Calculated properties

Compound, Symmetry, Functional, Result
TiNi7, Fm-3m, DFT (r2SCAN), unscreened plasma energy of free electrons 3.69 eV; lowest plasmon 10.75 eV; plasmonic quality −ε1/ε2 at 633 nm 0.29; sunlight absorbed by an opaque piece 33 %; daylight through a 10 nm film 15 %; mean interband ε2 from 800 to 2500 nm 60
RaAl₄, I4/mmm, DFT (r2SCAN), unscreened plasma energy of free electrons 3.83 eV; least unscreened plasma energy over polarisations 2.05 eV; lowest plasmon 11.35 eV; sunlight absorbed by an opaque piece 40 %; daylight through a 10 nm film 12 %; width of hyperbolic range 0.15 eV
Y₆BiP₃S₂, C2/m, DFT (r2SCAN), unscreened plasma energy of free electrons 3.87 eV; least unscreened plasma energy over polarisations 3.58 eV; lowest plasmon 16.52 eV; sunlight absorbed by an opaque piece 63 %; daylight through a 10 nm film 58 %; width of hyperbolic range 0.00 eV
Ca₆Mg₂Rh, Fm-3m, DFT (r2SCAN), unscreened plasma energy of free electrons 3.53 eV; lowest plasmon 9.42 eV; plasmonic quality −ε1/ε2 at 633 nm 1.7; sunlight absorbed by an opaque piece 27 %; daylight through a 10 nm film 58 %; mean interband ε2 from 800 to 2500 nm 31